Within r²SCAN, In on the Pd site (In_Pd) (next to 4 Ag and 8 Pd) in Pd-Ag compound Pd4Ag [C2/m] (1 in 28) is found to have a lattice parameter a of 4.860 angstrom, a lattice parameter b of 13.96 angstrom, a c-axis lattice parameter of 2.782 angstrom, an average nearest-neighbor distance at the 12-coordinate dopant site of 2.814 angstrom and a relative change in volume per atom of 0.761 %.
Si on the In site (Si_In) in InAsS [P21/m] (1 in 8) was studied in PBEsol, where its calculated HOMO-LUMO energy gap ΔEHL equals 0.000 eV.
lithium rhenium oxide (Li2ReO3) [R-3c] was studied in r²SCAN, where its N(E) within ~0.4 eV of EF equals 0.116 states/eV per atom, its spin polarisation in the vicinity of the Fermi level equals 14.08 % and its maximum site-projected spin moment equals 1.790 μ_B.
zirconium palladium silicide (ZrPd2Si2) [Cmc21] was studied in HSE06 (remark: doubtful: it includes the strain energy of another functional's geometry), where its heat of formation equals -0.9 eV/atom.
Within PET-OMat-S+D3(BJ) (machine-learned potential), copper hafnium selenide (Cu2HfSe3) [P21/m] is found to have a VRH shear modulus G of 23.10 GPa, a VRH Young's modulus of 58.63 GPa and a ν_VRH of 0.269.
Within r2SCAN-L, a neutral missing W atom (v_W) (next to 1 Mo, 3 Nb and 4 W) in Nb-W-Mo compound Nb2W3Mo2 [R-3m] (28-atom cell, from the pure elements) (remark: doubtful: it includes the strain energy of another functional's geometry) is found to have a ΔEf of 4.0 eV.
lithium cobalt oxide (Li17CoO18) [Cm] (close pair) was studied in HSE06, where its calculated largest energy gap near the Fermi level equals 2.471 eV, its calculated HOMO-LUMO energy gap ΔEHL equals 2.471 eV, its net spin magnetization integrated over the cell equals 4 μ_B and its maximum site-projected spin moment equals 1.816 μ_B.
Within SevenNet-l3i5 (machine-learned potential), a neutral missing Zn atom (v_Zn) in Sc-Ni-Zn compound Sc4Ni5Zn [P4/mmm] (40-atom cell, from the pure elements) is found to have a ΔEf of 1.5 eV.
Within LDA, the Li-Zr-Rh-Sn compound LiZrRhSn [F-43m] (remark: doubtful: it includes the strain energy of another functional's geometry) is found to have a heat of formation of -0.8 eV/atom.
barium gold zinc silicide (BaAuZn2Si) [I4mm] was studied in r2SCAN+SOC, where its volume per atom equals 21 Å3/atom.
Ge on the P site (Ge_P) (site 1 of 3) in In2Ga2P3Sb [P3m1] (1 in 12) was studied in LDA, where its calculated HOMO-LUMO energy gap ΔEHL equals 0.000 eV.
Within HSE03, a neutral missing Br atom (Va_Br) in rubidium manganese vanadium bromide (RbMnVBr6) [P312] (27-atom cell) is found to have a net spin magnetization integrated over the cell of 22 μ_B and a maximum site-projected spin moment of 4.638 μ_B.
Within HSE06, the (100) surface of yttrium iron germanide (YFe2Ge2) [I4/mmm] (5.9 Å film) is found to have a N(E) within ~0.2 eV of EF of 0.301 states/eV per atom, a spin polarisation in the vicinity of the Fermi level of 47.01 % and a maximum site-projected spin moment of 2.885 μ_B.
Within DD-r2SCANH, a neutral Ga vacancy (4-fold site) in In2Ga4N5As [P3] (36-atom cell) (remark: doubtful) is found to have a calculated largest energy gap near the Fermi level of 0.884 eV.
a double perovskite MgLa2PtO6(010) slab (8.5 Å film) was studied in r2SCAN+D3(BJ)-ATM, where its E_surf equals 1.8 J m-2.
The (11-20) surface of potassium gold chloride (KAuCl2) [P63/mmc] (7.4 Å film) was studied in WC, where its VBM depth below vacuum equals 5.5 eV.
The (010) surface of NbVO5 [P21/m] (5.5 Å film) was studied in r²SCAN, where its E_surf equals 0.6 J m-2.
Zn on the Cu site (Zn_Cu) in thallium copper sulfide (TlCuS) [P4/nmm] (1 in 8) was studied in r2SCAN+rVV10, where its ΔE_sub equals -0.1 eV.
Within LDA, Y on the La site (Y_La) in Mg-La-Ag compound Mg2LaAg [F-43m] (1 in 8) is found to have a N(E) within ~0.4 eV of EF of 0.627 states/eV per atom.
Within PET-MAD-S 1.6 (machine-learned potential), the (010) surface of PtPdTe2Se2 [P21/c] (9.8 Å film) is found to have an E_surf of 0.3 J m-2.
Within HSE06, a neutral missing Pd atom (v_Pd) in Ca-Pt-Pd-Ga compound CaPtPdGa2 [I-4m2] (25-atom cell) is found to have a N(E) within ~0.4 eV of EF of 0.366 states/eV per atom.
Hf substituting for Mo in WMoSi2 [P4mm] (1 in 8) was studied in HSE12s, where its N(E) within ~0.4 eV of EF equals 0.272 states/eV per atom.
Rh substituting for Si in zinc-blende SiGe [F-43m] (1 in 16) was studied in HSE06 (remark: doubtful), where its net spin magnetization integrated over the cell equals 0.500 μ_B and its maximum site-projected spin moment equals 0.185 μ_B.
manganese rhodium cobalt germanide (MnRhCoGe) [F-43m] was studied in PBEsol+DMFT, where its largest long-lived d-shell local moment in the paramagnetic state equals 3.642 μ_B and its maximum instantaneous local moment of a d shell equals 3.782 μ_B.